hybrid DFT (HSE06) gives rhombohedral Tl₂Li₅ [R-3m, #166] (geometry optimized at the r²SCAN level) a ρ₀λ product along a (constant mean free path approximation) of 12.7 ×10⁻¹⁶ Ω m², a ρλ along the c axis at constant λ of 13.0 ×10⁻¹⁶ Ω m² and a ρ×λ figure of merit (constant mean free path, from the isotropic average of the conductivity tensor) of 12.8 ×10⁻¹⁶ Ω m².
LC-ωPBE-D3(BJ)/SMD//B3LYP-D4 with no outer waters predicts that the aqueous equilibrium [Ce(H2O)9]⁴⁺ + HO2⁻ ⇌ [Ce(HO2)(H2O)7]³⁺ + 2 H2O (ligand, in any protonation state: peroxide) (remark: the same calculation in ωB97M-V/SMD missed its lab check; the method's mean absolute error on like measurements is 8.8 log units) has a common logarithm of the equilibrium binding constant at 25 °C of 33.8.
vdW-DF2 gives HI/RuAl(110), clean surface (1.00 intact molecules per nm²) (remark: at best metastable, as a reacted form is lower in r2SCAN+rVV10) a shortest I_ads–Ru_surf bond distance of 2.91 Å.
RPBE on rescaled rev-vdW-DF2 geometries gives F-doped stepped Rh(211) (one dopant atom on the Rh site 2.2 Å below the surface) (remark: the same calculation in rev-vdW-DF2 missed its lab check on pure metals) a ΔE for host + HF(g) → host with F replacing one Rh + ½ H₂(g) + Rh(s) of 3.59 eV and a segregation energy relative to the equivalent site 4.5 Å below the surface (negative if this site is favored) of -0.28 eV.